First-principles data

According to PBE+D3, InSb$_{3}$Te$_{6}$ in #160 (remark: doubtful) has a density of states N(E) averaged over approximately E$_{F}$ ± 0.2 eV of 0.083 states/eV per atom. At the PBEsol level, Cu$_{4}$Ag in #12 shows a density of states N(E) averaged over approximately E$_{F}$ ± 0.2 eV of 0.293 states/eV per atom. At the PW91 level, CuW in P4/mmm shows a density of states N(E) averaged over approximately E$_{F}$ ± 0.2 eV of 0.772 states/eV per atom and an average Fermi velocity of 5.088 10⁵ m/s. According to PBEsol, hexagonal Ag$_{2}$O (biaxial ε$_{∥}$ = +4.5%, (0001) plane) has a density of states N(E) averaged over approximately E$_{F}$ ± 0.2 eV of 0.567 states/eV per atom, an average Fermi velocity of 4.127 10⁵ m/s, an elastic strain energy of 11.46 meV/atom and a mean in-plane stress σ$_{∥}$ (positive = tensile) of 2.834 GPa. At the PBE level, TaTi in #65 (uniaxial strain ε = +2.4% along [100]) shows a density of states N(E) averaged over approximately E$_{F}$ ± 0.2 eV of 1.861 states/eV per atom, an average Fermi velocity of 3.419 10⁵ m/s, an elastic strain energy of 2.229 meV/atom and a uniaxial stress (tension positive) of 1.518 GPa. According to PBE, TaHfSe4 in P2/m has a density of states N(E) averaged over approximately E$_{F}$ ± 0.2 eV of 0.344 states/eV per atom. According to PBE, AlCuNi in #107 has a density of states N(E) averaged over approximately E$_{F}$ ± 0.2 eV of 0.468 states/eV per atom and an average Fermi velocity of 6.277 10⁵ m/s. According to PBEsol, an isolated sheet of MoNbS$_{4}$ (uniaxial strain of +0.75% in the sheet plane, transverse to the shortest primitive vector) has a density of states N(E) averaged over approximately E$_{F}$ ± 0.2 eV of 0.476 states/eV per atom, an elastic strain energy of 0.528 meV/atom and a uniaxial stress as force per unit width (positive for tension) of 0.850 N/m.